Calculated properties

At the PBEsol level, randomly distributed substitutional N on Cu sites in CuAl intermetallic (C2/m) (12% of Cu sites, equivalent to 6.0 per 100 total lattice sites) (remark: the lattice partly rebuilt itself on relaxing) shows a root mean square deviation (RMSD) of atomic positions from the lattice sites of 0.45 Å and a maximum principal strain across cells, referenced to the volume-matched perfect crystal, with an uncertainty of up to 2 percentage points of 1.5 %.

At the PBEsol level, randomly distributed substitutional Co on Si sites in cobalt silicide CoSi2 (Fm-3m) (defect concentration 18% on the Si sublattice, 12.1 per 100 sites overall, FM starting configuration) shows a root mean square deviation (RMSD) of atomic positions from the lattice sites of 0.03 Å and a maximum principal strain across cells, referenced to the volume-matched perfect crystal, with an uncertainty of up to 2 percentage points of 0.3 %.